First-principles data

Task: estimate the PBEsol result for the (100) face of SrMnIrP2 (I-4m2) (7.9 Å thick layer).
Answer: mean distance to the closest neighbouring atom 2.432 angstrom, film thickness (nucleus to nucleus) 6.631 angstrom and closest atom–atom distance 2.216 angstrom